First-principles data

compound	symmetry	system	method	remark	result
AlB2-type VB2	P6/mmm	tellurium replacing boron, 6.25% Te substitution	mBEEF	-	average DOS within approximately ±0.4 eV of the Fermi level 0.555 states/eV per atom
WMo2Ru3	P-6m2	neutral molybdenum-on-tungsten antisite, periodic cell with 54 atoms	r2SCAN+SOC	-	average DOS within approximately ±0.4 eV of the Fermi level 0.864 states/eV per atom
Cr2C	I4/mcm	-	LAK	-	average DOS within approximately ±0.4 eV of the Fermi level 0.778 states/eV per atom
Ti3Ga2N	P4132	C substituting for N, 1 in 4	optB88-vdW	-	average DOS within approximately ±0.4 eV of the Fermi level 0.759 states/eV per atom
Zr2InAl	P4/mmm	-	r²SCAN	-	average DOS within approximately ±0.4 eV of the Fermi level 0.598 states/eV per atom
W4Ir4MnCo7	Pm	intermediate defect pair	r2SCAN+rVV10	-	average DOS within approximately ±0.4 eV of the Fermi level 0.600 states/eV per atom; spin polarization near the Fermi level -3.55 %; total magnetic moment per cell 18.3 μB; maximum local spin moment 3.217 μB
TiNbSi4	C2/m	-	SCAN+rVV10	-	average DOS within approximately ±0.4 eV of the Fermi level 0.388 states/eV per atom
Au3Ag3Ga	P63/m	germanium replacing gallium, site fraction 1/4	LDA	-	average DOS within approximately ±0.4 eV of the Fermi level 0.290 states/eV per atom
φ-AgIn2	I4/mcm	nickel replacing silver, site fraction 1/8	BEEF-vdW	-	average DOS within approximately ±0.4 eV of the Fermi level 0.449 states/eV per atom
L21 TiRu2Si	-	-	PBEsol	-	average DOS within approximately ±0.4 eV of the Fermi level 0.061 states/eV per atom
HfZr2N	R-3m	fluorine replacing nitrogen, site fraction 1/7	vdW-DF-cx	-	average DOS within approximately ±0.4 eV of the Fermi level 0.978 states/eV per atom
Mo3VS6Se2	Imm2	-	rVV10	doubtful	average DOS within approximately ±0.4 eV of the Fermi level 0.345 states/eV per atom
ZrTi3V2Si6	Pm	neutral N interstitial, 24-atom cell	AM05	-	average DOS within approximately ±0.4 eV of the Fermi level 0.638 states/eV per atom
ZrTaCSn	P-3m1	oxygen replacing carbon (next to 6 Zr), site fraction 1/8	MS-PBEl	-	average DOS within approximately ±0.4 eV of the Fermi level 0.405 states/eV per atom
MgPd4Sb	C2/m	neutral palladium vacancy (next to 3 Mg, 7 Pd and 2 Sb), periodic cell with 36 atoms	HSE06	-	average DOS within approximately ±0.4 eV of the Fermi level 0.288 states/eV per atom
PtNi5Ga2	I4/mmm	copper replacing platinum, site fraction 1/4	r²SCAN	-	average DOS within approximately ±0.4 eV of the Fermi level 0.632 states/eV per atom; spin polarization near the Fermi level -51.09 %; total magnetic moment per cell 7.06 μB; maximum local spin moment 0.457 μB
anti-CdI2-type Ti2O	P-3m1	Al substituting for Ti, 1 in 18	PBEsol	-	average DOS within approximately ±0.4 eV of the Fermi level 0.421 states/eV per atom
Fe8Co	I4/mmm	-	WC	-	average DOS within approximately ±0.4 eV of the Fermi level 0.859 states/eV per atom; spin polarization near the Fermi level 14.32 %; maximum local spin moment 2.444 μB
Sr2Cu4GeAs3	P-4m2	neutral Cu vacancy (site 3 of 3), 30-atom cell	HISS	-	average DOS within approximately ±0.4 eV of the Fermi level 0.259 states/eV per atom
Mg6Rh2Pt	P-3m1	Zn substituting for Pt, 1 in 4	r²SCAN	-	average DOS within approximately ±0.4 eV of the Fermi level 0.361 states/eV per atom
La8CoPd3	R-3m	-	PBEsol	-	average DOS within approximately ±0.4 eV of the Fermi level 1.173 states/eV per atom
B2 CoAl	-	hafnium replacing aluminum, 3.7% Hf substitution	HSE06	-	average DOS within approximately ±0.4 eV of the Fermi level 0.294 states/eV per atom
Pd5CuSe8	I-4m2	neutral selenium vacancy (next to 1 Cu and 3 Pd), periodic cell with 28 atoms	r²SCAN	-	average DOS within approximately ±0.4 eV of the Fermi level 0.474 states/eV per atom
1T-NbS2	P-3m1	magnesium replacing niobium, 11.1% Mg substitution	GFN1-xTB (tight binding)	doubtful: it relaxed to a cell whose proportions differ from the given one's by over 8%	average DOS within approximately ±0.4 eV of the Fermi level 0.925 states/eV per atom